At the rev-vdW-DF2 level, an ordered monolayer of the phosphonic acid C4H11O3P (R-PO(OH)2 → RPO3* + H2, R = butyl) on bare TiN(100) (3.2 molecules per nm², 2 per cell) (remark: not checked against measurements) shows a reaction energy per molecule relative to the uncoated surface and gas-phase molecules (negative = favorable) of -3.32 eV, an areal reaction energy ΔE/A (uncoated surface and gas as reference, ΔE < 0 favorable) of -10.6 eV/nm² and a work function Φ of the uncoated substrate of 3.19 eV.
At the BEEF-vdW on rev-vdW-DF2 geometries level, an ordered monolayer of the carboxylic acid C13H10O2 (R-COOH → RCOO* + H*, R = biphenyl-4-yl, H* on a surface anion) on bare (101) surface of anatase TiO2 (3.45 molecules/nm², 2 per cell) (remark: not checked against measurements; protons moved, so the layer isn't quite the equation's product) shows a reaction energy per molecule relative to the uncoated surface and gas-phase molecules (negative = favorable) of -1.46 eV.